PBEsol run on WCoMo2 (C2/m) finished: average bond length from Mo to its 8 closest atoms = 2.662 Å, average bond length from Co to its 8 closest atoms = 2.657 Å
PW91 run on beta-YPS, neutral V_Y defect, 33-atom supercell finished: calculated largest gap near E_F = 4.955 eV, calculated ε(lowest unoccupied) − ε(highest occupied) = 0.000 eV
PBEsol run on PtSSe (P3m1), sheet, 2 layers (remark: doubtful) finished: VBM depth below vacuum = 4.73 eV
PET-OMAD-S (machine-learned potential) run on HgTeWO6 (P-421m) finished: volume per atom = 14.2 Å³ per atom